DFT results

crystal	symmetry	case	theory	remark	result
omega-Ti	-	+1% [0001] uniaxial strain, lateral dimensions fixed	r2SCAN meta-GGA	-	mean distance to the nearest neighbour 2.709 Å; shortest distance from Ti to its first shell of neighbours 2.637 Å; longest distance from Ti to its first shell of neighbours 2.998 Å
Fr₂TiH₆	No. 164	at the lattice parameters of Fr₂HfH₆	HSE06 hybrid DFT	-	mean distance to the nearest neighbour 2.160 Å; mean distance from the Ti site to its 6 nearest neighbours 1.824 Å
CoMn₇B₄	No. 38	at the lattice parameters of CoNi₇B₄	DFT (PBEsol)	doubtful	mean distance to the nearest neighbour 2.083 Å; mean distance from the Mn site to its 15 nearest neighbours 2.440 Å
Y₂WMoGe₂C	No. 8	at the lattice parameters of Y₂WMoSi₂C	r2SCAN meta-GGA	-	mean distance to the nearest neighbour 2.309 Å; mean distance from the Ge site to its 4 nearest neighbours 2.553 Å
TaMo₂	No. 227	at the lattice parameters of TaCr₂	r2SCAN meta-GGA	-	mean distance to the nearest neighbour 2.577 Å; mean distance from the Mo site to its 6 nearest neighbours 2.437 Å
RbMgCuTe₂	No. 119	+2% uniaxial deformation along [110]	HSE06 hybrid DFT	doubtful: the cell may not be fully relaxed	mean distance to the nearest neighbour 2.975 Å; shortest distance from Mg to its first shell of neighbours 2.762 Å
Ta₂AgO₆	No. 2	at the lattice parameters of V₂AgO₆	DFT (PBEsol)	-	mean distance to the nearest neighbour 1.869 Å; mean distance from the Ta site to its 5 nearest neighbours 1.932 Å
YPt₇	No. 225	at the lattice parameters of ScPt₇	r2SCAN meta-GGA	-	mean distance to the nearest neighbour 2.804 Å; mean distance from the Y site to its 12 nearest neighbours 2.804 Å
Hf4Pd	Fmmm	on the lattice of Ta4Pd	r2SCAN meta-GGA	-	mean distance to the nearest neighbour 2.742 Å; mean distance from the Hf site to its 14 nearest neighbours 3.037 Å
Hf₂Ta₃Bi₄	No. 8	at the lattice parameters of Hf₂Ta₃Sb₄	r2SCAN meta-GGA	-	mean distance to the nearest neighbour 2.879 Å; mean distance from the Bi site to its first shell of neighbours 3.065 Å
V₉Cr₄	No. 166	at the lattice parameters of V₉W₄	DFT (PBEsol)	-	mean distance to the nearest neighbour 2.483 Å; mean distance from the Cr site to its first shell of neighbours 2.880 Å
SrCuO₂	No. 63	+2% [010] uniaxial strain, lateral dimensions fixed	r2SCAN meta-GGA	-	mean distance to the nearest neighbour 2.114 Å; shortest distance from O to its first shell of neighbours 1.944 Å; longest distance from O to its first shell of neighbours 1.968 Å
FeCo₂Ga	No. 225	+1.6% equibiaxial strain in (001), other strain components zero	r2SCAN meta-GGA	-	mean distance to the nearest neighbour 2.481 Å; shortest distance from Fe to its first shell of neighbours 2.481 Å; longest distance from Fe to its first shell of neighbours 2.481 Å
Hf₄Ru₃Zn	No. 123	at the lattice parameters of Hf₄Fe₃Zn	r2SCAN meta-GGA	-	mean distance to the nearest neighbour 2.734 Å; mean distance from the Ru site to its 8 nearest neighbours 2.734 Å
PdSn	No. 191	at the lattice parameters of AgSn	r2SCAN meta-GGA	-	mean distance to the nearest neighbour 2.927 Å; mean distance from the Pd site to its 10 nearest neighbours 2.932 Å
Ag₄Tl₄S₆TeSe	No. 1	+3.6% [001] uniaxial strain, lateral dimensions fixed	DFT (PBEsol)	-	mean distance to the nearest neighbour 2.561 Å; shortest distance from Se to its first shell of neighbours 2.650 Å; longest distance from Se to its first shell of neighbours 2.709 Å
Ta₅Au₃	No. 123	at the lattice parameters of Zr₅Au₃	DFT (PBEsol)	-	mean distance to the nearest neighbour 2.956 Å; mean distance from the Ta site to its first shell of neighbours 3.135 Å
Zr₂MoGe₂	No. 127	+3% equibiaxial strain in (100), other strain components zero	r2SCAN meta-GGA	-	mean distance to the nearest neighbour 2.679 Å; shortest distance from Ge to its first shell of neighbours 2.600 Å; longest distance from Ge to its first shell of neighbours 2.920 Å
Sr2AgGa	R3m	on the lattice of Sr2CuGa	r2SCAN meta-GGA	-	mean distance to the nearest neighbour 2.914 Å; mean distance from the Ag site to its 3 nearest neighbours 2.528 Å
scheelite SrWO4	I41/a	+3% shear strain between [001] and [100]	r2SCAN meta-GGA	-	mean distance to the nearest neighbour 1.921 Å; shortest distance from Sr to its first shell of neighbours 2.547 Å; longest distance from Sr to its first shell of neighbours 2.647 Å
Sc₂BiSbSe₆	No. 8	+4.5% shear, axes [001] and [010]	HSE06+D3	-	mean distance to the nearest neighbour 2.687 Å; shortest distance from Sc to its first shell of neighbours 2.615 Å; longest distance from Sc to its first shell of neighbours 2.885 Å
In₂AlGaSe₆	No. 160	+1.5% [112̄0] uniaxial strain, lateral dimensions fixed	r2SCAN+D3(BJ)	-	mean distance to the nearest neighbour 2.491 Å; shortest distance from Ga to its first shell of neighbours 2.344 Å; longest distance from Ga to its first shell of neighbours 2.504 Å
Al₅PtPd₂	No. 139	at the lattice parameters of Al₅PtNi₂	r2SCAN meta-GGA	-	mean distance to the nearest neighbour 2.553 Å; mean distance from the Pd site to its 12 nearest neighbours 2.640 Å
Zr₂NbB₆	No. 166	at the lattice parameters of NbW₂B₆	r2SCAN meta-GGA	-	mean distance to the nearest neighbour 1.977 Å; mean distance from the Zr site to its 12 nearest neighbours 2.421 Å
Ge₅Te₆	No. 166	+2% equibiaxial strain in (0001), other strain components zero	r2SCAN+rVV10	-	mean distance to the nearest neighbour 2.857 Å; shortest distance from Te to its first shell of neighbours 2.806 Å; longest distance from Te to its first shell of neighbours 3.214 Å
Zr₂W₂N₃	No. 12	+1.6% [100] uniaxial strain, lateral dimensions fixed	r2SCAN meta-GGA	-	mean distance to the nearest neighbour 2.182 Å; shortest distance from W to its first shell of neighbours 2.130 Å; longest distance from W to its first shell of neighbours 2.173 Å
Cd₂WMoN₄	No. 187	at the lattice parameters of Zn₂WMoN₄	r2SCAN meta-GGA	-	mean distance to the nearest neighbour 2.111 Å; mean distance from the Cd site to its 6 nearest neighbours 2.240 Å
Ca₂MgNi₄Al₃	No. 115	at the lattice parameters of Ca₂MgPt₄Al₃	r2SCAN meta-GGA	-	mean distance to the nearest neighbour 2.654 Å; mean distance from the Ni site to its first shell of neighbours 2.526 Å
TiNb₃CN₃	No. 160	-4.5% equibiaxial strain in (101̄0), other strain components zero	r2SCAN meta-GGA	-	mean distance to the nearest neighbour 2.090 Å; shortest distance from Ti to its first shell of neighbours 2.024 Å; longest distance from Ti to its first shell of neighbours 2.175 Å
Rb2AgCl	Cmcm	on the lattice of Cs2AgCl	DFT (PBEsol)	-	mean distance to the nearest neighbour 3.174 Å; mean distance from the Rb site to its first shell of neighbours 3.556 Å
TaNbCo₄Mo₂	No. 115	+1.5% equibiaxial strain in (001), other strain components zero	r2SCAN meta-GGA	-	mean distance to the nearest neighbour 2.606 Å; shortest distance from Ta to its first shell of neighbours 2.607 Å; longest distance from Ta to its first shell of neighbours 2.623 Å
CaMn₂Sn₂	No. 69	at the lattice parameters of CaAg₂Sn₂	DFT (PBEsol)	-	mean distance to the nearest neighbour 2.841 Å; mean distance from the Mn site to its 4 nearest neighbours 2.673 Å